- Li₂TiO₃ (C2/c): r2SCAN shear modulus 98.2 GPa
- SiPN3 (C2/m): r2SCAN shear modulus 237.3 GPa, Young's modulus 560 GPa
- TbAuGe (P63mc): PBE shear modulus 45.7 GPa, Young's modulus 118 GPa
- YAg₂ (P6/mmm): r2SCAN shear modulus 19 GPa, Young's modulus 52 GPa